crystal & space group & case & method & remark & isotropic hyperfine parameter a for ²⁷Al [MHz] & ²⁷Al dipolar hyperfine coupling b (A_∥ = a_iso + 2b) [MHz] \\
\hline
wurtzite AlN & P63mc & S on N's site next to S on N's site, charge -1, spin 1/2, about Cs symmetry, nucleus: Al with 4 N at 1.89 to 1.91 Å, 2.64 Å from the atom with the most spin, mean of 2 alike & DD-PBE0 on HSE06 geometries & the isotropic part lacks core polarization & 6.43 & 9.13 \\
alpha-aluminium oxide & - & interstitial Co, charge 0, spin 1/2, about C1 symmetry, nucleus: Al with 5 O at 1.83 to 1.99 Å, 2.38 Å from the atom with the most spin & r2SCAN on HSE06 geometries & this charge is never the stable one; the isotropic part lacks core polarization & -42.1 & -0.90 \\